Calculated properties

Formula & Symmetry & Case & Theory & Result \\
\hline
(100) Cd2SeS surface & Pmn21 & 4.3 Å thin film & revTPSS & ionization potential 5.89 eV \\
(010) hafnium(IV) silicate surface & Cmmm & 6.5 Å thin film & PET-OMAD-S (machine-learned potential) & surface energy σ 1.07 J/m^2 \\